First-principles data

rearranged form of bare C54-TiSi2(001), after adsorbing 7.7 Cl per nm², 1.57 nm² supercell | RPBE//r2SCAN+rVV10 (remark: a rebuilt layer, which a real surface needn't reach) | work function Φ: 5.33 eV | ΔΦ relative to the unmodified surface: 1.03 eV
reaction Rh(C2H4)(Cp)* → Rh(C2H4)* + (Cp)* on Rh(111) | r2SCAN+rVV10//rev-vdW-DF2 (remark: the same calculation in rev-vdW-DF2 missed its lab check; DFT didn't follow the whole path; the slab's lower magnetic state isn't used) | E_a from the adsorbed reactant: 0.09 eV
gas-phase dissociative ionization e⁻ + InH(NMe3) → In(NMe3) + H⁺ + 2 e⁻ | r2SCAN-D4//ωB97X-D3(BJ) (remark: not checked against measurements) | thermodynamic threshold (T = 0 K): 16.16 eV
aqueous [Ni(H2PO2)(H2O)5]⁺, octahedral, triplet, ligand bound by 1 O; ligand, in any protonation state: hypophosphite | B3LYP-D4/C-PCM with no outer waters | harmonic frequency of the highest-energy normal mode: 3826 cm-1
amorphous In-Ga-Zn oxide (In:Ga:Zn = 1:3:2), O atom (bonded to 1 In, 1 Ga and 1 Zn at 1.80 to 2.19 Å), defect-free, quenched sample 2 | HSE06 on r2SCAN geometries (remark: such values missed their lab check; a learned potential made the glass) | NQCC C_Q for ¹⁷O: 5.44 MHz
alpha-Al2O3 (R-3c), vacancy of O next to interstitial H, charge 0, spin 1/2, about C1 symmetry | r2SCAN on HSE06 geometries (remark: this charge is never the stable one) | total aluminum spin population: 0.50 electrons | total hydrogen spin population: 0.23 electrons | total oxygen spin population: 0.27 electrons
interstitial W in amorphous Hf41Si11N48, inserted into the largest voids, then relaxed, average over sites | r2SCAN (remark: a learned potential made the glass) | Bader charge of W at the saddle point of the lowest-barrier hop: 0.57 e | Bader atomic volume of W at the saddle point of the lowest-barrier jump: 18.5 Å3 | magnetic moment on W at the transition state for the lowest-energy-barrier hop: 0.0 μB | d_NN(W) at the saddle point of the lowest-barrier hop: 2.05 Å
bare Cu(111), reaction [C5HF6O2]* + Ru(tmm)(CO)3 → [C5HF6O2]Ru(tmm)(CO)2* + CO (Ru(tmm)(CO)3 = tricarbonyl(trimethylenemethane)ruthenium) at a full inhibitor layer of hexafluoroacetylacetone (enol) (bound by Hhfac → C5HO2F6* + ½ H2; 2.7 per nm²), 1.48 nm² cell | rev-vdW-DF2//r2SCAN+rVV10 (remark: not checked against measurements) | final-state energy with products adsorbed, relative to reactants at infinite separation: 1.57 eV
gaseous TeF⁺, triplet, cation of: tellurium monofluoride | r2SCAN-D4//ωB97X-D3(BJ) (remark: the singlet is spin-contaminated, so the true gap is probably about twice this) | E_el(S = 0) − E_el(S = 1): 0.35 eV
amorphous InGaZnO4, In atom (bonded to 5 O and 1 H; to 5 O without the defect; 1.79 Å from the defect) at interstitial H (charge -1; as H on metal; nearest metals Zn at 1.7 Å, In at 1.8 Å, Zn at 2.8 Å, In at 2.8 Å and Ga at 2.9 Å) | LAK on r2SCAN geometries (remark: such values missed their lab check, which had only other elements; a learned potential made the glass; usually not the lowest form at this charge; the sign means little, as η is near 1) | ¹¹⁵In quadrupolar coupling constant C_Q: -344 MHz
wurtzite ZnO (P63mc, No. 186), H interstitial defect next to a Zn-site vacancy, charge +1, spin 1, about Cs symmetry, nucleus: O with 4 Zn at 1.95 to 1.99 Å, 3.04 Å from the atom with the most spin, mean of 2 alike | DD-PBE0 on HSE06 geometries | isotropic part of the ¹⁷O hyperfine tensor: -1.67 MHz | b(¹⁷O) in A∥ = a + 2b: -3.15 MHz | C_Q(¹⁷O): -0.71 MHz | Voronoi spin population of the atom: 0.034 electrons
Si (Fd-3m, No. 227), Te substituting for Si at the (111) coherent twin boundary, q = 0 | r2SCAN (VASP) | relaxation volume far from the fault: 10.8 Å3
reaction Co(Cp)* → Co* + (Cp)* on Al/Co-terminated CoAl(110) | harmonic transition-state theory on rev-vdW-DF2 (remark: this method missed its lab check on barriers; the program warned about an electronic state; a much lower path may exist; DFT didn't follow the whole path) | log10 of the reverse rate constant in s⁻¹ at 300 °C, per site at unit coverages: 7.9
reaction Ir(EtCp)(cod)* → Ir(cod)* + (EtCp)* on Si-terminated IrSi(011) (axes b < a < c), cod: 1,5-cyclooctadiene | optB88-vdW//rev-vdW-DF2 (remark: this method puts whole depositions too far uphill) | reaction energy for separately adsorbed reactants and products: -1.94 eV
methylated a-SiO2 (SiOCH model) with 2.8 Si-CH3 and 1.4 OH per nm², reaction O-H* + Ru(EtCp)(NC4H4) → O-Ru(EtCp)* + pyrrole (Ru(EtCp)(NC4H4) = (ethylcyclopentadienyl)(pyrrolyl)ruthenium), surface cell area 1.45 nm² | r2SCAN+rVV10 (remark: one patch of a glass that a learned potential made; the slab may have a lower form) | Bader charge on the reacting O atom in the transition state: -1.56 e | Bader charge on the reacting H atom in the transition state: 0.53 e | Bader charge on the reacting Ru atom in the transition state: 0.77 e | Bader charge on the reacting N atom in the transition state: -1.21 e
dipolar dissociation (DD) channel e⁻ + Ru(PF3)4 → [PF3]⁻ + [Ru(PF3)3]⁺ + e⁻ (gas phase) | r2SCAN-D4//ωB97X-D3(BJ) (remark: not checked against measurements) | thermodynamic threshold (T = 0 K): 9.48 eV
gaseous Bi2I6, the dimer of BiI3, from the crystal with space group R-3, 2 formula units per primitive cell | rev-vdW-DF2 | dipole moment: 2.44 D | lowest harmonic wavenumber: 14 cm-1
Al-terminated Cmmm Al2Ti(010) with a flat, clean surface, cut with its top layer 1.89 Å above the next (Ti) layer, primitive surface cell, with the a axis shorter than b | PBEsol + Boltzmann transport (remark: the same calculation in r2SCAN missed its lab check on pure metals) | diffusivity of surface scattering, 1 - p (0 if perfectly specular): 0.076 | one surface's contribution to (ρ − ρ_0)d in a thick film, averaged over all current directions: 2.89 μΩ cm nm | (ρ_film − ρ_0)·t/2 for a thick film with two identical surfaces, j ∥ [100]: 2.89 μΩ cm nm | (ρ_film − ρ_0)·t/2 for a thick film with two identical surfaces, j ∥ [001]: 2.87 μΩ cm nm | non-specularity 1 − p of electron scattering, unrelaxed geometry (0 if specular): 0.081 | excess resistivity × film thickness per surface, thick-film limit, assuming completely diffuse surface scattering: 38.00 μΩ cm nm
water attack on cluster-modeled ZrO2 (Zr(OH)3-OZr(OH)3) with Zr-O bond rupture in aqueous solution, 3 extra explicit H2O, pure water, hydrolysis reaction | B3LYP-D4/C-PCM (remark: this method missed its lab check; the metal has fewer neighbors than in many solids, so may react far more easily than its film; the metal may hold too few waters; ωB97M-V's barriers on metals are below measured ones; forms with a further bridge, which can be much lower, were left out) | Gibbs free energy increase at 25 °C between the two points that define the ωB97M-V barrier: 51.3 kJ mol⁻¹
indium phosphide InP (F-43m, No. 216), Si substituting for P at the (111) coherent twin boundary, rotation twin, q = -1, ΔE = E(defect at twin) − E(defect in bulk on the polar fault's lower-energy side) | PBEsol on rescaled r2SCAN geometries (VASP) (remark: not checked against measurements; uncertain by about 0.005 eV from the potential step across the fault) | site energy at 1.3 Å from the fault center toward the cation face (hexagonal stacking): 0.023 eV | relative energy of the site in a cubic-stacked layer 2.1 Å from the fault centre towards the anion-terminated face: 0.006 eV
RuSi (Pm-3m), Ru vacancy | r2SCAN | relaxation volume V_rel calculated with a supercell of 216 lattice sites: -6.1 Å3 | separation between the vacancy center and the closest silicon atom: 2.38 Å
H-transfer step from adsorbed CH3C(O)O to the Ru(10-15) surface, CH3C(O)O* → CH2C(O)O* + H* | rev-vdW-DF2 (remark: not checked against measurements) | reaction energy for separately adsorbed reactants and products: 0.16 eV
clean W(100) surface, one impact of a neutral 25 eV He atom, incident at 90° to the surface plane, undeflected path 1.19 and 1.11 Å from W atoms at the top and 1.5 Å below it, respectively, target temperature 0 K, depth increasing inward from the highest host atom | r2SCAN molecular dynamics (remark: one trajectory, not a mean) | nearest-neighbor distance d_NN of the projectile at 12.4 fs: 1.22 Å | nearest-neighbor distance d_NN of the projectile at 13.8 fs: 1.05 Å | nearest-neighbor distance d_NN of the projectile at 20.1 fs: 1.36 Å | nearest-neighbor distance d_NN of the projectile at 26.4 fs: 1.88 Å | nearest-neighbor distance d_NN of the projectile at 30.4 fs: 2.42 Å | nearest-neighbor distance d_NN of the projectile at 36.2 fs: 3.81 Å
PtAl intermetallic (P213, No. 198), unsupported nanowire of diameter 0.42 nm with its axis along [111], made, 8 atoms per unit cell, composition Al4Pt4 | r2SCAN (remark: not checked against measurements; partly reconstructed from the ideal cut) | energy ΔE above the bulk crystalline phase (T = 0 K): 1.793 eV atom⁻¹ | excess energy normalized by the nominal surface area at 0 K: 2.07 J m-2
gas-phase reaction Y(SiH3)3 → Y(SiH3)2 + SiH3 | CCSD(T)//PBE0-D3(BJ) (remark: not checked against measurements) | ΔH_diss(298 K) of the bond: 242.6 kJ mol⁻¹
(0001) surface of β-Si3N4 covered with 6.0 F/nm² and 6.0 NH/nm², reaction Si* + F* + CH3OH(g) → Si(OCH3)* + HF(g) at a top Si atom (originally bonded to 3 N and 1 F), 1.50 nm² supercell | HSE06-D3(BJ)//r2SCAN+rVV10 (remark: not checked against measurements) | energy of reaction for ligand uptake: 0.33 eV
hydroxylated m-ZrO2(-111) surface with terminal OH, bridging OH and H2O coverages of 2.3, 2.3 and 2.3 nm⁻², surface Zr atom (bonded to 7 O; 2.7 Å below the surface's top heavy atom; one of 9 alike) | HSE06 ΔSCF on r2SCAN+rVV10 geometries (remark: its lab check passed, but had no case like this; less sure for a transition metal in a compound) | E_B(Zr 3d5/2) − E_B(substrate Zr 3d5/2): 0.15 eV
[Cu(SO4)(OH)(H2O)3]⁻ in aqueous solution, square pyramidal, doublet, ligand bound by 1 sulfuryl O; ligand, in any protonation state: sulfate | B3LYP-D4/C-PCM with no outer waters | O–H distance for the bond involving the most positive hydrogen atom: 0.972 Å | zero-point vibrational energy: 273.9 kJ mol⁻¹ | CN(Cu): 5
gas-phase reaction Ru(C6H6) + C6H5OH → RuH(OC6H5)(C6H6), second reactant: a molecular model of a phenolic hydroxyl; surface modeled: an oxidised carbon mask, or a resist | transition-state theory with Eckart tunneling on ωB97M-V//ωB97X-D3(BJ) (ωB97X-V for some structures) (remark: not checked against measurements; another of the model's groups binds in the highest saddle, which may lie too low; needs a change of spin, so may be far slower; overstated, as the saddle lies below the reactants) | log10 of the per-collision reaction probability for the singlet pathway at 100 °C in the high-pressure limit: -0.9 | log10 of the per-collision reaction probability for the singlet pathway at 200 °C in the high-pressure limit: -2.0 | log10 of the per-collision reaction probability for the singlet pathway at 300 °C in the high-pressure limit: -2.8 | log10 of the per-collision reaction probability for the singlet pathway at 400 °C in the high-pressure limit: -3.3
structural model 2 of GeO2 on (001)-oriented Ge, model's 22 Ge atoms bonded to four O in the amorphous GeO2 in a stack | PBEsol on HSE06 geometries (remark: atoms' shifts narrowly missed their lab check; one small model of the interface; includes this model's interface dipole) | mean Ge 2p chemical shift (initial state) from the average binding energy in the bulk-like Ge region: 0.09 eV | min. initial-state Ge 2p CLS (vs. Ge interior average): -0.12 eV | highest initial-state Ge 2p XPS chemical shift from the mean peak position inside the germanium: 0.32 eV
wurtzite GaN (P63mc), Be on Ga's site, in its lowest form at each charge | r2SCAN (remark: not checked against measurements) | relaxation volume of the defect with charge 0: -4.1 Å3 | biaxial strain coefficient of the formation energy, (001) plane, tensile strain positive, charge state q = 0: 102 meV/% | dE_f/dε (uniaxial stress ∥ [100], tensile ε > 0, q = 0): 35 meV/%
gaseous CF3CHCF3 | ωB97M-V//ωB97X-D3(BJ) (remark: not checked against measurements) | adiabatic ionization energy (rearranged cation): 9.27 eV